amorphous 2:3:1 indium-gallium-zinc oxide, Zn atom (bonded to 4 O; 2.77 Å from the defect) at interstitial H (charge -1; as a hydroxyl; nearest metals Ga at 2.3 Å, Zn at 2.5 Å, Zn at 2.8 Å, Ga at 2.9 Å and In at 2.9 Å); LAK on r²SCAN geometries (remark: such values missed their lab check; a learned potential made the glass; it may ionize in a larger cell; metals trap two of the electrons, and in HSE06 such forms are almost never as stable as charge +1); electric quadrupole interaction constant C_Q(⁶⁷Zn) -16.9 MHz
a-InZnO (In:Zn = 5:1), Zn atom (bonded to 4 O at 1.92 to 2.06 Å), defect-free, quenched sample 6; HSE06 on r²SCAN geometries (remark: such values missed their lab check; a learned potential made the glass); electric quadrupole interaction constant C_Q(⁶⁷Zn) -23.0 MHz